Formula, Symmetry, Case, Theory, Mean atomic volume [Å³/atom]
BiSbSeTe2, R3m, +1.5% biaxial strain in the (0001) plane, PBE+D3(BJ), 31.1